{"formula": "one Co atom coadsorbed with 0.25 monolayer of N on Pt(111)", "xc": "transition-state theory on RPBE", "remark": "not checked against measurements; the added element's arrangement is assumed; the prefactor is assumed, and may be tenfold off", "site-to-site jump frequency per path along the easiest direction at 25 °C [s⁻¹]": 150000, "site-to-site jump frequency per path along the easiest direction at 100 °C [s⁻¹]": 6.5e+06, "site-to-site jump frequency per path along the easiest direction at 250 °C [s⁻¹]": 5e+08, "site-to-site jump frequency per path along the easiest direction at 400 °C [s⁻¹]": 6e+09}